DFT results

| crystal | symmetry | system | method | result |
|---|---|---|---|---|
| ScAgZnAl | F-43m | - | DFT-r2SCAN | formation enthalpy -0.35 eV atom⁻¹ |
| Ag2 Ga2 La3 Ni1 Sn1 | Ima2 | - | DFT-r2SCAN | density of states within about 0.4 eV of the Fermi energy 0.621 states/eV per atom; energy relative to the Amm2 ordering 2.726 meV/atom |
| In5P2Sb3 | Immm | +3.38% shear strain between [100] and [001] | mBEEF | calculated band gap 0.00 eV |
| ordered MnSe₀.₂Te₀.₈ | I4̄m2 | on the lattice of Cd5SeTe4 | MACE-MPA-0 (machine-learned potential) | Hill shear modulus 16.15 GPa; VRH-averaged elastic modulus E 42.13 GPa; elastic constant C11 60.66 GPa; elastic constant C12 19.04 GPa; elastic constant C13 28.39 GPa; elastic constant C33 49.56 GPa |
| ordered Sn₀.₅Si₀.₁₂₅Ge₀.₃₇₅ | R3m | +1.5% uniaxial strain along [0001] | DFT-HSE06 | calculated band gap 0.00 eV |
| BaCaCu8P4 | C2/m | +0.75% biaxial strain in the (100) plane | DFT-r2SCAN | lattice constant a 7.840 Å; lattice parameter b 8.053 Å; unit-cell parameter c 7.603 Å; density ρ 5.807 g/cm^3; average nearest-neighbor distance 2.424 Å; d_min(Ba–first shell) 3.294 Å |
| scheelite-type SrZnF₄ | - | +1% biaxial strain in the (100) plane | DFT-r2SCAN | calculated Eg^dir 5.873 eV |
| Cu2 O5 Sr2 | Pbam | -2% uniaxial strain along [001] | r²SCAN+D3(BJ) | volume 12.0 Å3/atom |